| crystal | case | theory | remark | O 1s BE shift (initial state only) vs. mean O BE of the defect-free film [eV] | initial-state oxygen 1s core-electron binding energy minus that of the same atom without the defect [eV] |
|---|---|---|---|---|---|
| glassy InGaZnO₄ | O atom (bonded to 2 In, 1 Ga and 1 Zn; 3.31 Å from the defect) at an O vacancy holding two H (charge 0; as two H on metals; the missing O was bonded to 3 In and 1 Ga; nearest metals Ga at 1.7 Å, In at 2.1 Å, In at 2.3 Å, In at 2.6 Å and Zn at 3.4 Å) | r2SCAN | not checked against measurements; a learned potential made the glass; with the core hole its sign may differ | -0.33 | 0.11 |